## Ti2RhPtGa2 in P-6m2
r2SCAN results
min. optical phonon freq. at Γ (imag. as negative): 58.42 cm⁻¹

## MgZnHfTiN4 in P2/m, +1.2% biaxial strain in the (001) plane
PBEsol results
min. optical phonon freq. at Γ (imag. as negative): -209.5 cm⁻¹

## SrCuGe in P6_3/mmc, biaxially strained by -0.8% in the (11-20) plane
PET-MAD-S 1.6 (machine-learned potential) results
min. optical phonon freq. at Γ (imag. as negative): 73.17 cm⁻¹

## RbY2InS4 in P-6m2
LDA results
min. optical phonon freq. at Γ (imag. as negative): 45.99 cm⁻¹

## strontium thioaluminate in I422, biaxially strained by -0.8% in the (110) plane
PBEsol results
min. optical phonon freq. at Γ (imag. as negative): 61.17 cm⁻¹
mean high-frequency relative permittivity: 4.885
static refractive index n(0) averaged over directions: 2.210

## RbLi2AsBr6 in R-3
r2SCAN results
min. optical phonon freq. at Γ (imag. as negative): 41.97 cm⁻¹
mean high-frequency relative permittivity: 3.306
static refractive index n(0) averaged over directions: 1.818
linear birefringence (e-ray index minus o-ray index): -0.243

## VFe4AlSi2 in R-3m, -0.75% biaxial strain in the (10-10) plane
r2SCAN results
min. optical phonon freq. at Γ (imag. as negative): 212.8 cm⁻¹

## SnSi5C6 in P3m1, biaxially strained by -2.4% in the (0001) plane
PBEsol results
min. optical phonon freq. at Γ (imag. as negative): 89.84 cm⁻¹
κl,avg (300 K): 186.7 W/m·K
300 K lattice thermal conductivity (LTC) transverse to the c axis: 244.9 W/m·K
direction-averaged lattice contribution to the thermal conductivity at 300 K with every element isotopically pure: 232.7 W/m·K

## Pb4MgSe2Te3 in R3m
MACE-MPA-0 (machine-learned potential) results
min. optical phonon freq. at Γ (imag. as negative): 27.80 cm⁻¹

## Cu2ZnI4 in P-42m
AM05 results
min. optical phonon freq. at Γ (imag. as negative): 48.88 cm⁻¹

## MgYCu4 in F-43m, on the lattice of MgYCo4
r2SCAN results
min. optical phonon freq. at Γ (imag. as negative): 136.2 cm⁻¹

## NbVPd2 in P4/mmm, on the lattice of TaNbPd2
r2SCAN results
min. optical phonon freq. at Γ (imag. as negative): 84.94 cm⁻¹

## CuYS2 in Pnma
PBEsol results
min. optical phonon freq. at Γ (imag. as negative): 33.16 cm⁻¹
κl,avg (300 K): 3.448 W/m·K
direction-averaged lattice contribution to the thermal conductivity at 300 K with every element isotopically pure: 3.459 W/m·K

## InAl3P2Sb2 in Cmm2
r2SCAN results
min. optical phonon freq. at Γ (imag. as negative): 68.51 cm⁻¹
κl,avg (300 K): 20.90 W/m·K
direction-averaged lattice contribution to the thermal conductivity at 300 K with every element isotopically pure: 21.14 W/m·K

## CuIn3P2S2 in P-4m2
SevenNet-l3i5 (machine-learned potential) results
min. optical phonon freq. at Γ (imag. as negative): 57.23 cm⁻¹

## Zr4InSnN2 in P-6m2
HSE06 results
min. optical phonon freq. at Γ (imag. as negative): 66.08 cm⁻¹

## TiCuB in Cmcm, biaxially strained by -1.5% in the (001) plane
MACE-MPA-0 (machine-learned potential) results
min. optical phonon freq. at Γ (imag. as negative): 144.0 cm⁻¹

## InVO2 in R-3m
HSE03 results
min. optical phonon freq. at Γ (imag. as negative): 68.43 cm⁻¹

## In3Ga2As2Bi3 in R3m
GAM results
min. optical phonon freq. at Γ (imag. as negative): 18.76 cm⁻¹

## Sr4SnGeO8 in C2/m
r2SCAN results
min. optical phonon freq. at Γ (imag. as negative): 70.44 cm⁻¹
mean high-frequency relative permittivity: 3.694
static refractive index n(0) averaged over directions: 1.922

## BaAu2Ga2 in I4/mmm, [001] axis strained uniaxially by +0.75%
PBEsol results
min. optical phonon freq. at Γ (imag. as negative): 58.80 cm⁻¹

## KIrSe2 in P-3m1
r2SCAN+D3(BJ)-ATM results
min. optical phonon freq. at Γ (imag. as negative): 103.5 cm⁻¹
mean high-frequency relative permittivity: 8.769
static refractive index n(0) averaged over directions: 2.961

## Li2InCl3 in P-4m2, at 4 GPa
PBEsol results
min. optical phonon freq. at Γ (imag. as negative): 40.61 cm⁻¹
mean high-frequency relative permittivity: 4.082
static refractive index n(0) averaged over directions: 2.020
linear birefringence (e-ray index minus o-ray index): -0.190

## IrSF in P3m1
vdW-DF-C09 results
min. optical phonon freq. at Γ (imag. as negative): 237.7 cm⁻¹

## Ba3Sc2ZrO9 in P-3m1, +4.5% biaxial strain in the (11-20) plane
r2SCAN results
min. optical phonon freq. at Γ (imag. as negative): 63.74 cm⁻¹

## Cu2Sb-type MnAlGe in P4/nmm, +2% biaxial strain in the (110) plane, other dimensions held
MACE-MPA-0 (machine-learned potential) results
min. optical phonon freq. at Γ (imag. as negative): 114.4 cm⁻¹

## Sn3NO4F3 in R3
r2SCAN results
min. optical phonon freq. at Γ (imag. as negative): 47.61 cm⁻¹
mean high-frequency relative permittivity: 3.424
static refractive index n(0) averaged over directions: 1.851

## MgYZn2Al in I-4m2, keeping the MgYZn2In lattice
HSE06 results
min. optical phonon freq. at Γ (imag. as negative): 88.52 cm⁻¹

## Ca2Au2AsP in P3m1, shear strain of +5.4% between the [0001] and [11-20] directions
PBEsol results
min. optical phonon freq. at Γ (imag. as negative): 18.68 cm⁻¹

## WPt2 in Immm, +3% biaxial strain in the (001) plane, other dimensions held
r2SCAN results
min. optical phonon freq. at Γ (imag. as negative): 90.98 cm⁻¹

## WAl5 in R32, [1-100] axis strained uniaxially by +2.4%
r2SCAN results
min. optical phonon freq. at Γ (imag. as negative): 153.8 cm⁻¹

## Sn5SSe3Te in R3m, +1.5% [0001] uniaxial strain, lateral dimensions fixed
SevenNet-l3i5 (machine-learned potential) results
remark: doubtful: a control may not isolate what it is meant to, or may not be quite as described
min. optical phonon freq. at Γ (imag. as negative): 29.19 cm⁻¹